Computed values

Compound, Symmetry, System, Theory, Remark, Result
Hf4NbS10, C2/m, "Cl at the S position (Cl_{S}) (site 3 of 5), substitution level 1/30", r2SCAN+D3(BJ), "doubtful: the average over energy may be far from the value at the Fermi level itself, and can even change the other way", mean density of states in a window of roughly ±0.4 eV centred on EF 0.202 states/eV per atom
Bi5SbSe2Te7, Cm, "sheet, 1 layer", LDA, -, IP 5.27 eV
IrRh2Ni5, I4/mmm, -, GGA-PBEsol, -, mean density of states in a window of roughly ±0.4 eV centred on EF 1.667 states/eV per atom; spin polarisation in the vicinity of the Fermi level -17.13 %; maximum atom-resolved spin moment 0.718 μ_B
Y4RhNi, C2/c, "(001) face, 7.6 Å slab", PET-OMat-S (machine-learned potential), -, surface energy γ 0.99 J/m²
LaCo5P3, Cmcm, -, r²SCAN, -, mean density of states in a window of roughly ±0.4 eV centred on EF 0.660 states/eV per atom
BaSbAs, P3m1, "(11-20) face, 7.2 Å slab", GGA-PBEsol, -, E_vac − EF 3.23 eV
LaY3As4, Cmmm, "neutral La-on-Y antisite (site 1 of 2), 32-atom cell, from the pure elements", PET-OMAD-S (machine-learned potential), -, E_form 0.68 eV
Ti2Sn3S6Se4, P-1, "N substituting for S (next to 1 Ti), 1 in 12", HSE06+D3(BJ), doubtful: it includes the strain energy of another functional's geometry, substitution energy 2.44 eV
ordered InSe0.75S0.25, P2/m, "2D sheet, 1 layer thick", HSE06+D3, -, IP 6.57 eV
BaPtTeO6, P312, -, LDA, -, directional harmonic mean hole mass ⟨1/mh*⟩⁻¹ 3.655 m0
MgPd2Zn, P4/mmm, "neutral Pd-on-Mg antisite, 32-atom cell, from the pure elements", GGA-PBEsol, -, E_form 0.49 eV
TlHCl2, P2_1/m, -, rVV10, without LO-TO splitting, highest-frequency Γ mode without LO–TO splitting 2347 cm^-1
Ca2Pt3AuGe4, P-4m2, "neutral Ge vacancy (V_{Ge}) (site 2 of 3), 30 atoms per supercell", HSE06, -, mean density of states in a window of roughly ±0.4 eV centred on EF 0.341 states/eV per atom
Ca3Ir2Si4, C2/m, -, r2SCAN+SOC, -, mean density of states in a window of roughly ±0.4 eV centred on EF 0.388 states/eV per atom
As3SbSe2Te4, Cm, -, GW (G0W0 from r2SCAN), doubtful: the cell's symmetry or starting geometry may have kept it from a lower structure, calculated electronic band gap 0.43 eV
CuSn2, Fm-3m, "(111) face, 14.8 Å slab", r²SCAN, -, surface energy γ 0.49 J/m²
KNaTeBr6, P312, "(11-20) surface, 11.0 Å film", GGA-PBEsol, -, IP 6.14 eV
TiIr2Al8, Immm, -, r2SCAN+SOC, "doubtful: the average over energy may be far from the value at the Fermi level itself, and can even change the other way", mean density of states in a window of roughly ±0.4 eV centred on EF 0.313 states/eV per atom
Nb2WRuO8, Cmmm, "(010) surface, 6.9 Å film", r2SCAN+rVV10, -, surface energy γ 1.43 J/m²
Ti4Zr2C5, R-3m, "neutral C vacancy (V_{C}) (5-fold site), 33 atoms per supercell", HSE06, -, mean density of states in a window of roughly ±0.4 eV centred on EF 0.436 states/eV per atom
AgCu6In, P-6m2, "neutral Cu vacancy (V_{Cu}) (site 1 of 2), 24 atoms per supercell", r²SCAN, -, mean density of states in a window of roughly ±0.4 eV centred on EF 0.275 states/eV per atom
Zr4WZn3, P4/mmm, "(110) surface, 9.5 Å film", r2SCAN+SOC, -, mean density of states in a window of roughly ±0.2 eV centred on EF 0.858 states/eV per atom
Ag5Cu2, C2/m, "(100) face, 4.7 Å slab", r²SCAN, -, mean density of states in a window of roughly ±0.2 eV centred on EF 0.277 states/eV per atom
InSbTe4, C2/m, -, mBEEF, doubtful: it includes the strain energy of another functional's geometry, E_f -0.10 eV atom⁻¹